DFT results

- amorphous In-Ga-Zn oxide (In:Ga:Zn = 1:3:2), Zn atom (bonded to 4 O; 2.62 Å from the defect) at interstitial H (charge +1; as a hydroxyl; nearest metals Ga at 2.4 Å, Ga at 2.5 Å, Ga at 2.5 Å, Zn at 2.6 Å and In at 3.1 Å): HSE06 on r²SCAN geometries (remark: such values missed their lab check; a learned potential made the glass; the sign means little, as η is near 1) quadrupole coupling C_Q of ⁶⁷Zn -14.7 MHz
- indium zinc oxide (amorphous, 1 In per 2 Zn), Zn atom (neighbours O at 1.88, 1.91, 2.02 and 2.41 Å; nearest metal Zn at 2.77 Å; 2.28 Å from the defect) at an O vacancy (charge +2; the missing O was bonded to 2 In and 2 Zn; nearest metals Zn at 2.3 Å, Zn at 2.3 Å, In at 2.7 Å, In at 3.0 Å and Zn at 3.0 Å): HSE06 on r²SCAN geometries (remark: such values missed their lab check; a learned potential made the glass) quadrupole coupling C_Q of ⁶⁷Zn 44.8 MHz, field-gradient asymmetry η 0.75
- gallium zinc oxide (amorphous, 1 Ga per 2 Zn), Zn atom (bonded to 4 O; 2.75 Å from the defect) at interstitial H (charge -1; as H on metal; nearest metals Zn at 1.7 Å, Ga at 1.7 Å, Ga at 2.7 Å, Zn at 2.8 Å and Zn at 3.1 Å): HSE06 on r²SCAN geometries (remark: such values missed their lab check; a learned potential made the glass; usually not the lowest form at this charge) quadrupole coupling C_Q of ⁶⁷Zn -20.5 MHz
- a-InGaZnO (In:Ga:Zn = 2:1:3), Zn atom (bonded to 4 O; 3.39 Å from the defect) at interstitial H (charge -1; as H on metal; nearest metals Zn at 1.7 Å, In at 1.9 Å, Zn at 2.9 Å, Zn at 3.4 Å and Ga at 3.5 Å): HSE06 on r²SCAN geometries (remark: such values missed their lab check; a learned potential made the glass; usually not the lowest form at this charge; includes a lasting rearrangement of the glass; the sign means little, as η is near 1) quadrupole coupling C_Q of ⁶⁷Zn -25.1 MHz